DFT-r2SCAN gives YAuP2 (I-4m2) a density of states within about 0.2 eV of the Fermi energy of 0.250 states/eV per atom, an average band velocity magnitude at EF of 5.058 10⁵ m/s, a direction-averaged Drude plasma frequency of 3.202 eV, an intraband plasma energy for polarisation parallel to the basal plane of 3.319 eV, an intraband plasma energy for polarisation parallel to the c axis of 2.953 eV and a ⟨ρλ⟩ (orientational average) of 31.93 10⁻¹⁶ Ω m². SCAN+rVV10 gives Hf3PbC (Cmcm, orthorhombic) a density of states within about 0.2 eV of the Fermi energy of 0.429 states/eV per atom.